Simulation summary

compound & system & method & remark & result \\
\hline
bare Mo(110) & band of the in-plane vibration of H bonded to three Mo (the higher in wavenumber of 2 such; one mode per cell) at the reacting site before the step Et* + H* → C2H6 (earlier: C2H6 dissociates at a bond to H), 1.1 nm² cell & PBEsol & not checked against measurements & per-cell infrared absorption intensity for light polarized normal to the surface 0.0 km/mol \\
bare Rh(111) & band of the rock of CH3 bonded to C (mixed with the twist of CH2 bonded to C and two Rh; the 3rd highest in wavenumber of 3 such; one mode per cell) at the reacting site before the step Et* + H* → C2H6 (earlier: C2H6 dissociates at a bond to H), 1.0 nm² cell & r2SCAN+rVV10 & not checked against measurements & per-cell infrared absorption intensity for light polarized normal to the surface 0.0 km/mol \\
α-cristobalite SiO2(101) with 4.9 single silanols per nm² & band of the O-H stretch of OH bonded to Zr (the highest in wavenumber of 3 such; one mode per cell) at the reacting site before the step Zr-O-H* + Hf(NMe2)4 → Zr-O-Hf(NMe2)3* + HNMe2 (earlier: ZrCl4 binds at O-H and loses Cl as HCl, then H2O replaces the grafted group's Cl with OH, releasing HCl (three times)), 1.6 nm² cell & PBEsol & not checked against measurements; rough, from few k-points & IIR per cell (in-plane, x + y) 76 km/mol \\
β-phase Si3N4 (0001) surface with areal densities of 6.0 NH2/nm² and 6.0 NH/nm² & band of the scissor of NH2 bonded to Hf (2 modes per cell) at the reacting site after the step N-Hf(NH2)(NEtMe)2* + NH3 → N-Hf(NH2)2(NEtMe)* + HNEtMe (earlier: Hf(NEtMe)4 binds at N-H and loses NEtMe as HNEtMe, then NH3 replaces the grafted group's NEtMe with NH2, releasing HNEtMe), simulation cell of 1.5 nm² & PBEsol & not checked against measurements; the product may have lower forms & per-cell infrared absorption intensity for light polarized normal to the surface 26 km/mol \\
Ge(100)-(2×1), with one H on each dimer atom & band of the skeletal bend at N bonded to two C and Hf (mixed with the skeletal bend at Hf bonded to Ge and three N; torsion of CH3 bonded to N; one mode per cell) at the reacting site after the step Ge-H* + Hf(NMe2)4 → Ge-Hf(NMe2)3* + HNMe2, 1.3 nm² cell & r2SCAN+rVV10 & not checked against measurements; the product may have lower forms & per-cell infrared absorption intensity for light polarized normal to the surface 3.3 km/mol \\
clean Ru(0001) surface & band of the C-H stretch of CH bonded to two C and two Ru (one mode per cell) at the reacting site after the step RuCp2 → Ru(C5H5)* + C5H5*, simulation cell of 1.0 nm² & PBEsol & not checked against measurements; the product may have lower forms & per-cell infrared absorption intensity for light polarized normal to the surface 0.0 km/mol \\
adsorbate-free (0001) surface of the α polymorph of Al2O3 & band of the antisymmetric N-C stretch of CH3 bonded to N (the higher in wavenumber of 2 such; one mode per cell) at the reacting site after the step SiMe2(NMe2)2 → SiMe2(NMe2)* + NMe2*, simulation cell of 1.4 nm² & r2SCAN+rVV10 & not checked against measurements; other bonds also changed, which the equation doesn't show; the product may have lower forms & per-cell infrared absorption intensity for light polarized normal to the surface 0.0 km/mol \\
O-capped TiN(111), 1 ML O at next-layer N sites, H on one O in three & band of the antisymmetric Ti-O stretch of O bonded to three Ti (16 modes per cell), simulation cell of 0.9 nm² & rev-vdW-DF2 & not checked against measurements; an idealized termination & per-cell infrared absorption intensity for light polarized normal to the surface 0.0 km/mol \\
H-terminated Si(110) (apart from the reaction site) & band of the Ge-H stretch of GeH bonded to Ge and two Si (one mode per cell) at the reacting site after the step GeH4(g) → GeH3* + H* (at two bonded surface atoms (bare Ge and bare Ge)), simulation cell of 1.3 nm² & PBEsol & not checked against measurements; the product may have lower forms & per-cell infrared absorption intensity for light polarized normal to the surface 8.6 km/mol \\
hydroxylated monoclinic HfO2(-111), with 2.3 terminal OH and 2.3 bridging OH per nm² & band of the Hf-O stretch of OH bonded to Al and Hf (one mode per cell) at the reacting site after the step O-H* + AlMe3 → O-AlMe2* + CH4, 1.3 nm² cell & PBEsol & not checked against measurements; the product may have lower forms; less sure, as it couples to atoms that were held & per-cell infrared absorption intensity for light polarized normal to the surface 11 km/mol \\
clean Ir(111) surface & band of the symmetric Ir-O stretch of O bonded to three Ir (one mode per cell) at the reacting site after the step RuO4 → RuO3* + O*, simulation cell of 1.0 nm² & rev-vdW-DF2 & not checked against measurements; the product may have lower forms & per-cell infrared absorption intensity for light polarized normal to the surface 1.7 km/mol \\
clean Ta(110) surface & band of the bend of CH bonded to two C and Ta (the lower in wavenumber of 2 such; one mode per cell) at the reacting site after the step RuCp2 → Ru(C5H5)* + C5H5*, simulation cell of 1.2 nm² & r2SCAN+rVV10 & not checked against measurements; the product may have lower forms & per-cell infrared absorption intensity for light polarized normal to the surface 1.0 km/mol \\
amorphous InGaZnO4 with a surface OH density of 6.9 nm⁻² & band of the O-H stretch of weakly hydrogen-bonded OH bonded to Ga (one mode per cell) at the reacting site after the step O-H* + AlMe3 → O-AlMe2* + CH4, simulation cell of 1.2 nm² & PBEsol & not checked against measurements; one small patch, and a learned potential made the glass; the product may have lower forms; rough, from few k-points & IIR per cell (in-plane, x + y) 280 km/mol \\
zinc-blende ZnS(110), with one H2S for each top Zn, a third of them split into SH and H & band of the wag of SH2 bonded to Zn (mixed with the rock of SH2 bonded to Zn; the lower in wavenumber of 2 such; one mode per cell) at the reacting site after the step S-H* + HfCl4 → S-HfCl3* + HCl, 1.2 nm² cell & PBEsol & not checked against measurements; the product may have lower forms & per-cell infrared absorption intensity for light polarized normal to the surface 4.7 km/mol \\
pristine GaN(10-10) & band of the antisymmetric C-H stretch of CH3 bonded to Si (the 3rd highest in wavenumber of 3 such; 2 modes per cell) at the reacting site after the step SiMe3(NMe2) → SiMe3* + NMe2*, simulation cell of 1.0 nm² & PBEsol & not checked against measurements; the product may have lower forms & per-cell infrared absorption intensity for light polarized normal to the surface 2.4 km/mol \\
bare monoclinic ZrO2(-111) & band of the rock of CH3 bonded to Si (the higher in wavenumber of 2 such; 3 modes per cell) at the reacting site after the step SiMe3(NMe2) → SiMe3* + NMe2*, 1.3 nm² cell & PBEsol & not checked against measurements; the product may have lower forms; rough, from few k-points & IIR per cell (in-plane, x + y) 350 km/mol \\